breaking of the Si-O bond in a cluster model of SiGe oxide, Si(OH)3-OGe(OH)3, on reaction with HF in the aqueous phase, associative pathway, 3 additional explicit waters, etchant concentration 1 mol/L | LC-ωPBE-D3(BJ)/SMD//B3LYP-D4 (remark: this method missed its lab check) | overall free-energy barrier ΔG‡ (25 °C, largest climb from the reactants or any earlier minimum): 51.2 kJ/mol | decadic logarithm of the Eyring–Polanyi rate per bond in s⁻¹ at 25 °C with etchant at 1 mol dm⁻³: 3.8
bare W(110), reaction Ru(acac)2(CO)2 → C12H13O6Ru* + H* (by C-H scission; Ru(acac)2(CO)2 = bis(acetylacetonato)dicarbonylruthenium), 1.48 nm² cell | r²SCAN+rVV10 | C–H separation at the saddle point for the bond that breaks: 1.43 angstrom | lower bound on the saddle-point imaginary frequency: 1041 cm-1
bare Cu(111) slab, reaction [C4H9S]* + Zr(NMe2)4 → NMe2* + [C4H9S]Zr(NMe2)3 (Zr(NMe2)4 = tetrakis(dimethylamido)zirconium) at a full inhibitor layer of butanethiol (bound by BuSH → C4H9S* + ½ H2; 6.1 per nm²), less one molecule per cell,, 10 Pa gas pressure, 1.48 nm² cell | transition-state theory on rev-vdW-DF2//r²SCAN+rVV10 (remark: not checked against measurements; a higher saddle may lie on the way; a surface atom is drawn up, over an unknown barrier; an inhibitor lifts off the surface, over an unknown barrier; from a constrained structure, not a true saddle; the separated products may be too high; the true top may be higher; with estimated vibrations) | log10 of the net rate per site in s⁻¹ at 150 °C, ignoring competing reactions: -29.6 | log10 of the net rate per site in s⁻¹ at 250 °C, ignoring competing reactions: -24.8 | log10 of the net rate per site in s⁻¹ at 350 °C, ignoring competing reactions: -21.5
Co on free-standing divacancy graphene | rev-vdW-DF2 on r²SCAN+rVV10 geometries (remark: the same calculation in r2SCAN+rVV10 missed its lab check) | binding energy at the most stable site, relative to the free atom (positive = bound): 5.47 eV | energy of the transition state for crossing the sheet, with the free atom as zero: -5.91 eV | lowest-energy-site energy with respect to an adatom on the pristine monolayer: -4.69 eV | relative energy of the pass-through transition state (zero: adatom on pristine sheet): -5.13 eV
the reaction CH2NH* → CH2* + NH* on Al/Sc-terminated Al3Sc(111) | r²SCAN+rVV10//rev-vdW-DF2 (remark: the same calculation in rev-vdW-DF2 missed its lab check) | forward barrier Ea,fwd, referenced to the adsorbed reactant: 1.10 eV | transition-state energy relative to the gas-phase reactant: -1.21 eV
(001)-oriented polar orthorhombic Hf0.5Zr0.5O2 (space group Pca2_1) between short-circuited (110)-oriented molybdenum electrodes, 8 cation planes thick, ordered alloy, bcc Mo strained to fit the film, abrupt single-domain model, polarization counted from cubic fluorite, with Ta in place of all the outermost cations and 1/2 O added for each outermost cation at its top interface, polarized toward the top interface, at the interface that the polarization points toward | r²SCAN+rVV10 (remark: not checked against measurements) | areal density of O(film)–Mo(electrode) contacts: 17.7 per nm² | closest O(film)···Mo(electrode) contact: 2.10 angstrom | average length of interfacial contacts between O atoms of the film and Mo atoms of the electrode: 2.24 angstrom | areal density of Ta(film)–Mo(electrode) contacts: 27.8 per nm² | closest Ta(film)···Mo(electrode) contact: 2.70 angstrom | average length of interfacial contacts between Ta atoms of the film and Mo atoms of the electrode: 3.20 angstrom
RhAl [Pm-3m], slip by 1/2[1-11] on (110), under 2% compressive biaxial strain in the plane | r²SCAN (remark: not checked against measurements) | ideal shear strength (atoms relaxed only normal to the slip plane): 12.50 GPa | γ-surface energy at the full slip vector, atoms relaxed only perpendicular to the slip plane: 1190 mJ/m²
N-site OH substitutional in a freestanding hexagonal BN sheet | r²SCAN+rVV10 (remark: such values missed their lab check) | (+2/0) thermodynamic transition level above the valence band edge: -0.66 eV | absolute (+2/0) transition level (vacuum level = 0): -6.70 eV
single W atom on free-standing monolayer 1H-MoS2 with a V_MoS3 vacancy complex (one Mo and three neighbouring S, cut from the upper face) | r²SCAN+rVV10 (remark: not checked against measurements; leaving the opening costs more) | penetration barrier from above, relative to the landing site: 0.12 eV | energy barrier for penetration through the sheet from below, measured from the landing site: 0.48 eV
subsurface interstitial O under the Si-terminated tetragonal MoSi2(112) surface, 1.2 O atoms/nm², most stable site up to 2.15 Å deep | rev-vdW-DF2 (remark: this method missed its lab check on pure metals) | reaction energy for H2O(g) → O(absorbed) + H2(g) (negative if exothermic): 1.55 eV | relative energy vs. surface O: 2.47 eV
N dangling bond (backed by two Si) near the interface of Si3N4 on the polar faces of GaN, 3.3 Å into the amorphous Si3N4 from interface 2, the N face, (000-1), of GaN against Si3N4, total charge 0, reaction: N-H → bare N + H on a nearby anion | r²SCAN (remark: one path at one site in one model; not checked against measurements) | Ea,rev: 0.44 eV
Ru(CH3)Cl3 adsorbate on Ru(0001) | rev-vdW-DF2 | nearest-neighbour distance from adsorbate Ru to surface Ru: 2.43 angstrom | nearest surface Ru distance from adsorbate C: 2.35 angstrom | nearest surface Ru distance from adsorbate H: 1.85 angstrom | nearest surface Ru distance from adsorbate Cl: 2.40 angstrom | ruthenium–carbon bond length in the adsorbate: 2.06 angstrom | longest intra-adsorbate C-H bond length: 1.20 angstrom
the reaction Ti(N(CH3)2)(Cp)* → Ti(Cp)* + N(CH3)2* on Si-terminated C54-TiSi2(111) | harmonic transition-state theory on RPBE//rev-vdW-DF2 | log10 kf(200 °C) in s⁻¹: 10.5 | log10 kf(300 °C) in s⁻¹: 11.0 | log10 kf(400 °C) in s⁻¹: 11.3 | log10 of the backward rate constant in site⁻¹ s⁻¹ at 300 °C and unit coverages: 4.7
the reaction MoO(OH)Br2* → MoO2Br2* + H* on Mo(111) | r²SCAN+rVV10//rev-vdW-DF2 (remark: this method puts whole depositions too far uphill) | reaction energy with each species adsorbed separately: -0.93 eV
a-InGaZnO4 at a low density of 5.24 g/cm³, O atom (of a hydroxyl; neighbours Ga at 1.93 Å (which has 4 O), In at 2.36 Å (6 O), Zn at 2.44 Å (5 O); H at 0.967 Å; 0.97 Å from the defect) at interstitial H (charge +1; as a hydroxyl; nearest metals Ga at 2.5 Å, Zn at 2.7 Å, In at 2.9 Å, Ga at 3.0 Å and In at 3.0 Å) | HSE06 on r²SCAN geometries (remark: such values missed their lab check; a learned potential made the glass) | ¹⁷O quadrupole coupling constant (C_Q): -6.74 MHz | quadrupolar asymmetry parameter ηQ: 0.30
cobalt aluminide [Pm-3m], randomly placed Co atoms on Al sites, 24% of Al sites or 11.8 defects per 100 total sites, initial magnetic moments parallel | r²SCAN on PBEsol geometries (remark: this functional tends to overestimate metals' moments) | average local moment magnitude: 0.72 μB | maximum absolute atomic magnetic moment: 2.17 μB
amorphous SiO2 surface with a Si-CH3 density of 4.1 nm⁻², reaction Mo(CO)6 → MoC6O6(CH3)* (in which the surface's Si-C bond parts, with what it took from the surface in brackets), 1.45 nm² supercell | optB88-vdW//r²SCAN+rVV10 (remark: not checked against measurements; may include the release of crowding strain; one patch of a glass that a learned potential made; the slab may have a lower form) | reaction energy before product desorption, relative to the separated reactants: -0.07 eV
Cl on O's site in amorphous In-Ga-Zn oxide (In:Ga:Zn = 5:1:6), at an O site originally bonded to Zn at 1.94 Å, Zn at 1.97 Å, Zn at 2.03 Å, In at 2.10 Å, Fermi level at the conduction band minimum, against ½Cl2 and ½O2 | HSE06 (relaxed in HSE06) (remark: a learned potential made the glass; not checked against measurements; one site in one model) | E_form, charge state +1: 1.39 eV
single gas-phase pair of neutral K and Pd atoms, most stable electronic state found, E = 0 for the dissociated atoms | scalar-relativistic ωB97M-V (remark: not checked against measurements) | E_int at R = 1.2 Å: 48.06 eV | E_int at R = 1.3 Å: 30.85 eV | E_int at R = 1.4 Å: 19.55 eV | E_int at R = 1.5 Å: 12.18 eV | E_int at R = 1.6 Å: 7.420 eV | E_int at R = 1.8 Å: 2.489 eV
vanadium on W's site beside C on S's site in free-standing monolayer 2H-WS2 | dielectric-dependent range-separated hybrid r²SCAN (remark: a charge is only barely stable; such values missed their lab check) | (−1/−2) thermodynamic transition level above the valence band edge: 2.89 eV | (−1/−2) thermodynamic transition level below the conduction band edge: 0.04 eV | absolute (-1/-2) transition level (vacuum level = 0): -3.55 eV
otherwise H-saturated 4H-SiC(0001), reaction CH3* → CH3(g) (desorption of a radical) at a surface Si atom, adjacent Si-H group, surface supercell of 0.98 nm² | r²SCAN+rVV10 (remark: not checked against measurements) | desorption energy: 3.76 eV
GaN [P63mc], wurtzite structure, in shear on (10-10) along [-12-10], other stresses relaxed | r²SCAN (remark: not checked against measurements) | critical engineering shear strain at the stress peak: 28 %
butanal adsorbed on amorphous HfO2 with 6.7 OH per nm², not dissociated, surface concentration 0.84E14 cm-2 | RPBE-D3//r²SCAN+rVV10 (remark: not checked against measurements; one small patch, and a learned potential made the glass; a bond of the surface opens) | E_ads (negative for stable adsorption): -0.80 eV
MgO [Fm-3m], cleavage on the (110) plane, cut between atomic planes 1.48 Å apart, with Mg and O outermost on both sides | r²SCAN (remark: on a k-mesh that may miss the band edges) | computed band-gap energy at an unrelaxed cleavage opening of 1.05 Å: 3.42 eV | computed band-gap energy at an unrelaxed cleavage opening of 1.4 Å: 2.81 eV | computed band-gap energy at an unrelaxed cleavage opening of 1.9 Å: 2.23 eV | computed band-gap energy at an unrelaxed cleavage opening of 2.6 Å: 1.85 eV | computed band-gap energy at an unrelaxed cleavage opening of 3.6 Å: 1.75 eV